1. FeNi (space group C2/m, #12), (100)-oriented surface, 16.5 Å film: r²SCAN (remark: doubtful: it includes the strain energy of another functional's geometry) surface formation energy 2.10 J m⁻²